DFT results

[r²SCAN] GaAlB2O6 (R-3, rhombohedral): lattice vibrational free energy at 50 K = 110 meV/atom, lattice vibrational free energy at 100 K = 109 meV/atom, lattice vibrational free energy at 200 K = 106 meV/atom, lattice vibrational free energy at 298 K = 97 meV/atom, lattice vibrational free energy at 600 K = 43 meV/atom, lattice vibrational free energy at 1000 K = -77 meV/atom
[r²SCAN] Nb2Li2SeS3 (P3m1, trigonal): lattice vibrational free energy at 50 K = 47 meV/atom, lattice vibrational free energy at 100 K = 46 meV/atom, lattice vibrational free energy at 200 K = 36 meV/atom, lattice vibrational free energy at 298 K = 16 meV/atom, lattice vibrational free energy at 600 K = -84 meV/atom, lattice vibrational free energy at 1000 K = -275 meV/atom
[r2SCAN+rVV10] CdMgTeSe (Cc, monoclinic): lattice vibrational free energy at 50 K = 25 meV/atom, lattice vibrational free energy at 100 K = 19 meV/atom, lattice vibrational free energy at 200 K = -6 meV/atom, lattice vibrational free energy at 298 K = -43 meV/atom, lattice vibrational free energy at 600 K = -198 meV/atom, lattice vibrational free energy at 1000 K = -463 meV/atom
[r2SCAN+rVV10] PdK2Cl4 (P4/mmm, tetragonal): lattice vibrational free energy at 50 K = 28 meV/atom, lattice vibrational free energy at 100 K = 23 meV/atom, lattice vibrational free energy at 200 K = 0.0 meV/atom, lattice vibrational free energy at 298 K = -34 meV/atom, lattice vibrational free energy at 600 K = -180 meV/atom, lattice vibrational free energy at 1000 K = -433 meV/atom